{"compound": "Mg6SiSnGe", "space_group": "Imm2", "method": "HSE", "remark": "doubtful: it includes the strain energy of another functional's geometry", "ΔE_mix vs. Immm Mg₆SiGe₂ and Immm Mg₆SiSn₂ [meV per atom]": 7.056}